DFT (PBEsol) run on polar Pca2₁ phase of HfO₂ with 3.12 cat.% Si, cell and ions relaxed to zero stress, single Hf₃₁SiO₆₄ SQS cell (remark: not checked against measurements) finished: mean electronic dielectric constant = 5.09
r2SCAN+rVV10 run on magnesium-doped Hf₀.₅Zr₀.₅O₂ in the polar Pca2_1 phase, Mg on 6.25% of cation sites with compensating V_O on 3.12% of O sites, cell and ions relaxed to zero stress, single Hf₁₅Zr₁₅Mg₂O₆₂ SQS cell (remark: not checked against measurements) finished: mean electronic dielectric constant = 4.75
r2SCAN meta-GGA run on Pca2₁ HfO₂ with In on 12.5% and Ta on 12.5% of the cation sites, cell and ions relaxed to zero stress, single Hf₂₄In₄Ta₄O₆₄ SQS cell (remark: not checked against measurements) finished: mean electronic dielectric constant = 4.80
HSE06 hybrid DFT run on polar orthorhombic (Pca21) ZrO2 with Ca on 6.25% of the cation sites and W on 6.25% of the cation sites, stress-free, one quasi-random Zr28Ca2W2O64 cell (remark: not checked against measurements) finished: mean electronic dielectric constant = 4.69
DFT-LDA run on monoclinic (P21/c) ZrO2 with In on 3.12% of the cation sites and Nb on 3.12% of the cation sites, stress-free, one quasi-random Zr30InNbO64 cell (remark: not checked against measurements) finished: mean electronic dielectric constant = 5.34
DFT (PBEsol) run on polar Pca2₁ phase of HfO₂ with 6.25 cat.% Al and compensating vacancies on 1.56% of O sites, the Al filling adjacent cation planes perpendicular to b in turn, σ = 0, Hf₃₀Al₂O₆₃ supercell (remark: not checked against measurements) finished: mean electronic dielectric constant = 5.00
DFT-LDA run on polar orthorhombic (Pca21) ZrO2 with Gd on 3.12% of the cation sites and Ta on 3.12% of the cation sites, stress-free, one quasi-random Zr30GdTaO64 cell (remark: not checked against measurements) finished: mean electronic dielectric constant = 5.50
DFT (PBEsol) run on antimony-doped ZrO₂ in the polar Pca2_1 phase, Sb on 12.5% of cation sites with compensating V_O on 3.12% of O sites, cell and ions relaxed to zero stress, single Zr₂₈Sb₄O₆₂ SQS cell (remark: not checked against measurements) finished: mean electronic dielectric constant = 5.75
r2SCAN meta-GGA run on (Y, Ta)-codoped t-ZrO₂ (P42/nmc) with dopants on 6.25% and 6.25% of cation sites, respectively, cell and ions relaxed to zero stress, single Zr₂₈Y₂Ta₂O₆₄ SQS cell (remark: not checked against measurements) finished: mean electronic dielectric constant = 5.03
DFT (PBEsol) run on tetragonal (P42/nmc) ZrO2 with Y on 12.5% of the cation sites and compensating vacancies on 3.12% of the O sites, with the dopants filling adjacent cation planes in turn, normal to the polar phase's c axis, stress-free, Zr28Y4O62 cell (remark: the tetragonal cell is distorted, and is tetragonal only on average; the cell is held, and may deform if free; the atoms moved further after the cell was relaxed, which leaves some stress) finished: mean electronic dielectric constant = 5.37
r2SCAN meta-GGA run on Pca2₁ HfO₂ with Sc on 12.5% and Nb on 12.5% of the cation sites, cell and ions relaxed to zero stress, single Hf₂₄Sc₄Nb₄O₆₄ SQS cell (remark: not checked against measurements) finished: mean electronic dielectric constant = 4.94
DFT-LDA run on Gd-doped, O-deficient tetragonal HfO₂ (P42/nmc) with Gd on 6.25% of cation sites and compensating vacancies on 1.56% of O sites, -1% biaxial strain relative to the polar phase's (001) plane, lowest-energy orientation for this phase, one Hf₃₀Gd₂O₆₃ SQS cell (remark: not checked against measurements) finished: mean electronic dielectric constant = 5.16
r2SCAN+rVV10 run on gallium-doped Hf₀.₅Zr₀.₅O₂ in the polar Pca2_1 phase, Ga on 6.25% of cation sites with compensating V_O on 1.56% of O sites, cell and ions relaxed to zero stress, single Hf₁₅Zr₁₅Ga₂O₆₃ SQS cell (remark: not checked against measurements) finished: mean electronic dielectric constant = 4.83
r2SCAN meta-GGA run on (Y, Ta)-codoped t-HfO₂ (P42/nmc) with dopants on 6.25% and 6.25% of cation sites, respectively, -2% biaxial strain relative to the polar phase's (001) plane, lowest-energy orientation for this phase, one Hf₂₈Y₂Ta₂O₆₄ SQS cell (remark: not checked against measurements; the tetragonal cell is distorted, and is tetragonal only on average) finished: mean electronic dielectric constant = 4.67
DFT (PBEsol) run on Al-doped, O-deficient tetragonal Hf₀.₅Zr₀.₅O₂ (P42/nmc) with Al on 12.5% of cation sites and compensating vacancies on 3.12% of O sites, +2% biaxial strain relative to the polar phase's (001) plane, lowest-energy orientation for this phase, one Hf₁₄Zr₁₄Al₄O₆₂ SQS cell (remark: not checked against measurements; the tetragonal cell is distorted, and is tetragonal only on average) finished: mean electronic dielectric constant = 5.01
DFT-LDA run on polar orthorhombic (Pca21) ZrO2, stress-free (remark: not checked against measurements) finished: mean electronic dielectric constant = 5.50
r2SCAN+rVV10 run on monoclinic P21/c Hf₀.₅Zr₀.₅O₂ doped with 12.5% Te on the cation sites, cell and ions relaxed to zero stress, single Hf₁₄Zr₁₄Te₄O₆₄ SQS cell (remark: not checked against measurements) finished: mean electronic dielectric constant = 4.97
HSE06 hybrid DFT run on Pca2₁ ZrO₂ with Ca on 3.12% and Ta on 6.25% of the cation sites, cell and ions relaxed to zero stress, single Zr₂₉Ta₂CaO₆₄ SQS cell (remark: not checked against measurements) finished: mean electronic dielectric constant = 4.68
DFT-LDA run on germanium-doped tetragonal-phase ZrO₂ (P42/nmc), doping level 6.25% of cation sites, -1% biaxial strain relative to the polar phase's (111) plane, lowest-energy orientation for this phase, one Zr₃₀Ge₂O₆₄ SQS cell (remark: not checked against measurements) finished: mean electronic dielectric constant = 5.52
r2SCAN+rVV10 run on (Al, V)-codoped t-HfO₂ (P42/nmc) with dopants on 6.25% and 6.25% of cation sites, respectively, cell and ions relaxed to zero stress, single Hf₂₈Al₂V₂O₆₄ SQS cell (remark: not checked against measurements; the tetragonal cell is distorted, and is tetragonal only on average) finished: mean electronic dielectric constant = 4.76
r2SCAN meta-GGA run on cation–anion codoped Pca2₁ HfO₂ (La on 6.25% of cation sites, F on 3.12% of anion sites), cell and ions relaxed to zero stress, single Hf₃₀La₂O₆₂F₂ SQS cell (remark: not checked against measurements) finished: mean electronic dielectric constant = 4.63
HSE06 hybrid DFT run on monoclinic P21/c HfO₂ doped with 6.25% C on the cation sites, cell and ions relaxed to zero stress, single Hf₃₀C₂O₆₄ SQS cell (remark: not checked against measurements) finished: mean electronic dielectric constant = 4.13
r2SCAN meta-GGA run on cerium-doped tetragonal-phase HfO₂ (P42/nmc), doping level 6.25% of cation sites, -2% biaxial strain relative to the polar phase's (001) plane, lowest-energy orientation for this phase, one Hf₃₀Ce₂O₆₄ SQS cell (remark: not checked against measurements) finished: mean electronic dielectric constant = 4.89
r2SCAN+rVV10 run on Ba-doped, O-deficient tetragonal Hf₀.₅Zr₀.₅O₂ (P42/nmc) with Ba on 3.12% of cation sites and compensating vacancies on 1.56% of O sites, +3% biaxial strain relative to the polar phase's (111) plane, lowest-energy orientation for this phase, one Zr₁₆Hf₁₅BaO₆₃ SQS cell (remark: not checked against measurements; the tetragonal cell is distorted, and is tetragonal only on average) finished: mean electronic dielectric constant = 4.86